DFT results

When CuFe2O4 (tetragonal, I41/amd) is measured, the formation enthalpy is -969 kJ/mol, or -1.435 eV/atom (298 K). With r2SCAN meta-GGA, we obtain for cupric ferrite in C2/c, #15 a formation energy of -1.4 eV per atom.
Calculations on NiTcO3 in R3c with a learned potential, which relaxed it where DFT didn't yield a volume, as a learned potential alone relaxes it of 10.30 Å³ per atom, a formation energy, as a learned potential alone relaxes it of -1.351 eV per atom and an energy above rivals, as a learned potential alone relaxes it of 68 meV per atom.